First-principles data

| Formula | Case | Method | Remark | Mean reaction energy (from zero up to this coverage) [eV] |
|---|---|---|---|---|
| RuAl(110) + 4.0 F/nm² (adsorbed on the bare surface) | reaction F(g) → F(surface), A = 1.00 nm² per surface cell | RPBE//r²SCAN+rVV10 | r2SCAN+rVV10 missed its lab check; a rebuilt layer, which a real surface needn't reach; r2SCAN+rVV10's magnetism here may be an artefact | -4.41 |
| initially bare Ge(100), with buckled dimers (p(2×2)), after adsorbing 12.5 H per nm² | reaction H(g) → H(surface), 1.28 nm² cell | rev-vdW-DF2//r²SCAN+rVV10 | r2SCAN+rVV10 missed its lab check on metals; a rebuilt layer, which a real surface needn't reach | -2.59 |